DFT results

Formula & Case & Functional & Remark & Result \\
\hline
bare Si0.5Ge0.5(100), with buckled dimers (p(2×2)) & recoil ejection of Ge from the surface, kick along the outward normal to the Ge atom, which has 3 Ge-Si bonds to the surface and lies 0.05 Å below the highest atom, 1.22 nm² cell at 0 K & r2SCAN & Bader's method divides the host's own bonds unreliably & pre-kick Bader charge of the kicked Ge -0.05 e; pre-recoil average Bader net charge of the silicon atoms bonded to it 0.18 e \\
initially bare Ge(100), with buckled dimers (p(2×2)), then modified (added F: 12.5 per nm²) & recoil ejection of GeF from the surface, kick along the outward normal to the group GeF as a whole, which has 2 Ge-Ge and 2 Ge-F bonds to the surface and whose Ge lies 1.73 Å below the highest atom, 1.28 nm² cell at 0 K & r2SCAN & Bader's method divides the host's own bonds unreliably & pre-kick Bader charge of the kicked Ge 1.31 e; pre-recoil average Bader net charge of the germanium atoms bonded to it 0.05 e \\